First-principles data

## free pair of neutral silver and tellurium atoms, lowest-energy state found, classical scattering from the repulsive branch, as a function of c.m. collision energy
scalar-relativistic MP2 results
remark: not checked against measurements
σ_m at 100 eV: 5.36 Å²
σ_m at 300 eV: 3.55 Å²

## free pair of neutral strontium and tin atoms, lowest-energy state found, classical scattering from the repulsive branch, as a function of c.m. collision energy
scalar-relativistic ωB97M-V results
remark: not checked against measurements
σ_m at 100 eV: 5.41 Å²
σ_m at 300 eV: 3.31 Å²
σ_m at 1000 eV: 1.83 Å²
σ_m at 3000 eV: 0.966 Å²

## an isolated pair of neutral Au and Pb atoms, lowest electronic state found, classical scattering by the repulsive part of the potential, by centre-of-mass energy
scalar-relativistic ωB97M-V results
remark: not checked against measurements
σ_m at 100 eV: 6.23 Å²
σ_m at 300 eV: 4.16 Å²
σ_m at 1000 eV: 2.45 Å²
σ_m at 3000 eV: 1.41 Å²

## free pair of neutral silver and lanthanum atoms, lowest-energy state found, classical scattering from the repulsive branch, as a function of c.m. collision energy
scalar-relativistic LDA results
remark: not checked against measurements
σ_m at 100 eV: 5.21 Å²
σ_m at 300 eV: 3.46 Å²
σ_m at 1000 eV: 2.02 Å²
σ_m at 3000 eV: 1.10 Å²

## free pair of neutral strontium and barium atoms, lowest-energy state found, classical scattering from the repulsive branch, as a function of c.m. collision energy
scalar-relativistic PBE0 results
remark: not checked against measurements
σ_m at 100 eV: 6.08 Å²
σ_m at 300 eV: 3.64 Å²
σ_m at 1000 eV: 1.91 Å²
σ_m at 3000 eV: 1.01 Å²

## free pair of neutral sulfur and thallium atoms, lowest-energy state found, classical scattering from the repulsive branch, as a function of c.m. collision energy
scalar-relativistic LDA results
remark: not checked against measurements
σ_m at 100 eV: 4.28 Å²
σ_m at 300 eV: 2.67 Å²
σ_m at 1000 eV: 1.46 Å²
σ_m at 3000 eV: 0.741 Å²

## free pair of neutral krypton and osmium atoms, lowest-energy state found, classical scattering from the repulsive branch, as a function of c.m. collision energy
scalar-relativistic ωB97M-V results
remark: not checked against measurements
σ_m at 100 eV: 5.00 Å²
σ_m at 300 eV: 3.24 Å²
σ_m at 1000 eV: 1.83 Å²
σ_m at 3000 eV: 1.01 Å²

## an isolated pair of neutral Pd atoms, lowest electronic state found, classical scattering by the repulsive part of the potential, by centre-of-mass energy
scalar-relativistic LDA results
remark: not checked against measurements
σ_m at 100 eV: 4.86 Å²
σ_m at 300 eV: 3.16 Å²
σ_m at 1000 eV: 1.83 Å²
σ_m at 3000 eV: 1.01 Å²

## free pair of neutral lithium and mercury atoms, lowest-energy state found, classical scattering from the repulsive branch, as a function of c.m. collision energy
scalar-relativistic LDA results
remark: not checked against measurements
σ_m at 100 eV: 2.31 Å²
σ_m at 300 eV: 1.23 Å²
σ_m at 1000 eV: 0.552 Å²
σ_m at 3000 eV: 0.233 Å²

## free pair of neutral barium and lead atoms, lowest-energy state found, classical scattering from the repulsive branch, as a function of c.m. collision energy
scalar-relativistic MP2 results
remark: not checked against measurements; less sure, as one determinant describes the pair poorly
σ_m at 1000 eV: 2.40 Å²
σ_m at 3000 eV: 1.33 Å²

## free pair of neutral scandium and cesium atoms, lowest-energy state found, classical scattering from the repulsive branch, as a function of c.m. collision energy
scalar-relativistic LDA results
remark: not checked against measurements
σ_m at 100 eV: 4.98 Å²
σ_m at 300 eV: 2.96 Å²
σ_m at 1000 eV: 1.48 Å²
σ_m at 3000 eV: 0.749 Å²

## an isolated pair of neutral Sn and I atoms, lowest electronic state found, classical scattering by the repulsive part of the potential, by centre-of-mass energy
scalar-relativistic Hartree-Fock results
remark: not checked against measurements
σ_m at 100 eV: 5.92 Å²
σ_m at 300 eV: 3.77 Å²
σ_m at 1000 eV: 2.14 Å²
σ_m at 3000 eV: 1.14 Å²

## free pair of neutral selenium and bromine atoms, lowest-energy state found, classical scattering from the repulsive branch, as a function of c.m. collision energy
scalar-relativistic r2SCAN results
remark: not checked against measurements
σ_m at 100 eV: 4.35 Å²
σ_m at 300 eV: 2.65 Å²
σ_m at 1000 eV: 1.43 Å²
σ_m at 3000 eV: 0.750 Å²

## an isolated pair of neutral S and Os atoms, lowest electronic state found, classical scattering by the repulsive part of the potential, by centre-of-mass energy
scalar-relativistic Hartree-Fock results
remark: not checked against measurements
σ_m at 100 eV: 4.05 Å²
σ_m at 300 eV: 2.55 Å²
σ_m at 1000 eV: 1.36 Å²
σ_m at 3000 eV: 0.697 Å²

## an isolated pair of neutral Zr and Pt atoms, lowest electronic state found, classical scattering by the repulsive part of the potential, by centre-of-mass energy
scalar-relativistic LDA results
remark: not checked against measurements
σ_m at 100 eV: 4.86 Å²
σ_m at 300 eV: 3.30 Å²
σ_m at 1000 eV: 1.96 Å²
σ_m at 3000 eV: 1.09 Å²

## free pair of neutral zirconium and niobium atoms, lowest-energy state found, classical scattering from the repulsive branch, as a function of c.m. collision energy
scalar-relativistic PBE0 results
remark: not checked against measurements
σ_m at 100 eV: 4.58 Å²
σ_m at 300 eV: 3.03 Å²
σ_m at 1000 eV: 1.69 Å²
σ_m at 3000 eV: 0.879 Å²